methylated a-SiO2 slab modeling SiOCH, bearing 2.8 Si-CH3 groups and 1.4 OH groups per nm², bis(ethylcyclopentadienyl)ruthenium adsorbed on a full inhibitor layer of 1,3-diisopropylimidazol-2-ylidene (bound by IiPr + H* → C9H17N2*; 0.7 per nm²), A = 1.45 nm², P = 10 Pa by transition-state theory on ωB97M-V//r2SCAN+rVV10 (remark: not checked against measurements; one patch of a glass that a learned potential made; the slab may have a lower form; with estimated vibrations) → log10(equilibrium coverage) of the molecularly adsorbed species at 250 °C, as a fraction of sites and with reactions neglected -6.0
TiBr2_ad + H_ad → TiBr_ad + HBr_ad on TiSi(210) (Si-terminated, b < c < a) by r2SCAN+rVV10//rev-vdW-DF2 (remark: this method puts whole depositions too far uphill) → reaction energy relative to isolated adsorbed species, without coadsorbate interactions 2.27 eV
clean Mo(110), dicarbonyl(methylcyclopentadienyl)(nitrosyl)molybdenum adsorbed on a full inhibitor layer of acetic acid (bound by AcOH → C2H3O* + O* + ½ H2; 3.9 per nm²), less one molecule per cell,, A = 1.54 nm² per cell by transition-state theory on optB88-vdW//r2SCAN+rVV10 (remark: not checked against measurements; with estimated vibrations) → Arrhenius desorption activation energy of the intact molecule at 250 °C 2.43 eV, log10 of the molecular desorption rate constant in s⁻¹ at 150 °C -7.6, log10 of the molecular desorption rate constant in s⁻¹ at 250 °C -2.0, log10 of the molecular desorption rate constant in s⁻¹ at 350 °C 1.7
a-InGaZnO4 at a low density of 5.24 g/cm³, O atom (neighbours Ga at 1.87 Å (which has 4 O), Ga at 1.91 Å (5 O), In at 2.14 Å (4 O); 3.65 Å from the defect) at an O vacancy (charge 0; the missing O was bonded to 2 In and 2 Zn; nearest metals In at 2.1 Å, In at 2.1 Å, Zn at 2.5 Å, Zn at 2.6 Å and Ga at 3.7 Å), 1 eV broadening, energies calibrated against the measured ZnO peak by r2SCAN with a full core hole (remark: such values missed their lab check; a learned potential made the glass; includes a lasting rearrangement of the glass) → X-ray absorption onset E_onset at the O K edge (0.25 Mb criterion) 532.17 eV, normalized first moment of the O K-edge XAS spectrum over 528–548 eV 538.79 eV, location of the 1st of 2 maxima in the O K-edge absorption cross-section 535.3 eV, O K-edge NEXAFS peak energy (2nd peak out of 2) 537.1 eV
free-standing (101) slab of polar orthorhombic (Pca21) HfO2 with 8 cation layers, polar c axis, 1 O replaced by N on the positive surface and as many H⁺ adsorbed on the negative surface per 36 Å² cell by r2SCAN on r2SCAN+rVV10 geometries (remark: not checked against measurements; sensitive to the arrangement of H) → vacuum level on the side the polarization points toward minus that on the opposite side 0.75 eV
atomic Al adsorbed on Al/Sc-terminated Al3Sc(111), in-plane cell area 1.16 nm² by optB88-vdW//rev-vdW-DF2 (remark: not checked against measurements; lies above a mixture of thinner and denser layers in rev-vdW-DF2) → average formation energy per adsorbate at a coverage of 3.4 nm⁻², relative to bulk Al 0.13 eV, average formation energy per adsorbate at a coverage of 5.2 nm⁻², relative to bulk Al -0.01 eV, average formation energy per adsorbate at a coverage of 6.9 nm⁻², relative to bulk Al -0.04 eV, average formation energy per adsorbate at a coverage of 8.6 nm⁻², relative to bulk Al -0.06 eV, average formation energy per adsorbate at a coverage of 10.3 nm⁻², relative to bulk Al -0.05 eV, average formation energy per adsorbate at a coverage of 12.1 nm⁻², relative to bulk Al -0.06 eV
Ru(acac)3(ad) → Ru(CH3C(O)CHC(CH2)O)(acac)2(ad) + H(ad) at the ruthenium (10-15) surface, acac: acetylacetonate by rev-vdW-DF2 (remark: this method missed its lab check) → activation barrier relative to the adsorbed reactant 0.45 eV, apparent activation energy relative to the gas-phase reactant -5.15 eV
amorphous Si3N4 with 4.3 NH2 and 4.3 NH per nm², reaction [C5H7O2]* + Mo(PhEt)2 → [C5H7O2]Mo(PhEt)* + PhEt (Mo(PhEt)2 = bis(ethylbenzene)molybdenum) at a full inhibitor layer of acetylacetone (enol) (bound by Hacac + NH2* → C5H7O2* + NH3; 3.4 per nm²), 1.16 nm² cell, gas at 10 Pa by transition-state theory on optB88-vdW//r2SCAN+rVV10 (remark: not checked against measurements; from a constrained structure, not a true saddle; its edge-sharing tetrahedra may be unusually reactive; one patch of a glass that a learned potential made; the products lie above the transition state; the slab has a lower form; with estimated vibrations) → Arrhenius activation energy E_a with the adsorbed state as initial state, T = 250 °C 1.81 eV, log10 of the rate constant from the adsorbed state in s⁻¹ at 250 °C -5.8, log10 of the reaction probability per surface collision at 250 °C -14.7
gas-phase reaction [La(OiPr)3]2 → 2 La(OiPr)3 by a collision-limit estimate on ωB97M-V//PBE0-D3(BJ) (remark: not checked against measurements) → log10(k∞,max/s⁻¹) at 200 °C -4.1, log10(k∞,max/s⁻¹) at 300 °C 0.5, log10(k∞,max/s⁻¹) at 400 °C 3.7
one Mn atom on free-standing monolayer 1H-WSe2 with O in place of one Se of the upper face, at the transition state for passing through by r2SCAN+rVV10 → shortest Mn-Se distance 2.48 Å, deformation energy of the sheet 3.63 eV
wurtzite GaN in P63mc, Hg on Ga's site, net spin 1 μB at charge 0 and 0 μB at charge -1 by HISS (remark: such values missed their lab check) → emission FWHM at 0 K for electron capture in charge state 0 0.38 eV, photoluminescence linewidth at 0 K for recombination of a valence-band hole with the defect in charge state -1 0.33 eV
(2×1)-reconstructed Si(100) with each dimer capped by one OH and one H (OH groups all on the same side of the row), reaction O-H* + Ru(EtCp)2 → O-Ru(EtCp)* + EtCpH (Ru(EtCp)2 = bis(ethylcyclopentadienyl)ruthenium) at a full inhibitor layer of (dimethylamino)trimethylsilane (bound by SiMe3(NMe2) + H* → SiC3H9* + C2H7N; 3.4 per nm²), less one molecule per cell,, A = 1.18 nm² per cell by optB88-vdW//r2SCAN+rVV10 (remark: not checked against measurements; a higher saddle may lie on the way; a spectator ligand has slipped on or left its metal; an unconfirmed saddle) → apparent barrier (transition state vs. separated reactants) 2.43 eV, E_TS − E_IS, with the adsorbed state as initial state (IS) 3.69 eV
clean Co(0001), reaction Hf(NMe2)4 → C8H23HfN4* + H* (by C-H scission; Hf(NMe2)4 = tetrakis(dimethylamido)hafnium) at a full inhibitor layer of acetic acid (bound by AcOH → C2H3O2* + ½ H2; 6.8 per nm²), less one molecule per cell,, A = 1.47 nm², P = 10 Pa by transition-state theory on rev-vdW-DF2//r2SCAN+rVV10 (remark: not checked against measurements; a product has no bond to the surface, and might desorb; an unconfirmed saddle; assumes that the H is carried off; with estimated vibrations) → log10(r_net / s⁻¹) per site at 150 °C, competing reactions neglected -16.6, log10(r_net / s⁻¹) per site at 250 °C, competing reactions neglected -14.4, log10(r_net / s⁻¹) per site at 350 °C, competing reactions neglected -13.0
In-Ga-Zn oxide (amorphous, 2:1:1 metal atomic ratio), O atom (neighbours Ga at 1.92 Å (which has 5 O), In at 2.08 Å (6 O), In at 2.11 Å (6 O)), sample 4, generated by quenching, no defect introduced by HSE06 ΔSCF on r2SCAN geometries (remark: not checked against measurements; a learned potential made the glass) → O 1s core-level binding energy shift relative to the O average in the defect-free film -0.59 eV
gas-phase reaction SiHCl3 + CH3CH(CH3)OH → SiHCl2OCH(CH3)2 + HCl by transition-state theory with Eckart tunneling on PW6B95-D3(BJ)//ωB97X-D3(BJ) (remark: the same calculation in ωB97M-V missed its lab check on rates) → log₁₀ of the second-order rate constant (cm³ molecule⁻¹ s⁻¹) in the infinite-pressure limit at 100 °C -21.4, log₁₀ of the second-order rate constant (cm³ molecule⁻¹ s⁻¹) in the infinite-pressure limit at 200 °C -20.2, log₁₀ of the second-order rate constant (cm³ molecule⁻¹ s⁻¹) in the infinite-pressure limit at 300 °C -19.4, log₁₀ of the second-order rate constant (cm³ molecule⁻¹ s⁻¹) in the infinite-pressure limit at 400 °C -18.8
the reaction CH* → C* + H* on Si/Ti-terminated C54-TiSi2(131) (axes a < b < c) by harmonic transition-state theory on optB88-vdW//rev-vdW-DF2 (remark: the same calculation in rev-vdW-DF2 missed its lab check on barriers; the surface itself rearranges) → 300 °C reverse rate constant per site at unit coverages, log10(k/s⁻¹) 5.0